Calculated properties

With DFT-r2SCAN, we obtain for gallium-doped ZnTe (F-43m) with a dopant concentration of 5.6×10²⁰ atoms/cm³ (3.12% of the zinc replaced) (dopants: neutral and periodic, lattice: undoped r2SCAN+rVV10, site symmetry: -43m) (remark: not checked against measurements) a ⟨d<sub>NN</sub>⟩ around Ga of 2.759 Å, a distance of Ga from the ideal lattice position of 0.00 Å, a net magnetic moment per dopant of 0.93 Bohr magnetons and a mean radius R<sub>1</sub> of the replaced atom's first coordination shell in the dopant-free host of 2.633 Å.